HSE06 run on ordered Hf₀.₅Zr₀.₅O₂ [Pc, no. 7], Rh atom occupying a Hf lattice site (Rh(Hf)), net magnetization 1 μB (q = -2), 0 μB (q = -3), metastable geometry for q = -3 (remark: a lower electronic state was found; the host also self-traps holes; such energies were too low in their lab check) finished: E_em for hole capture at q = -3 (vertical, if radiative) = 3.29 eV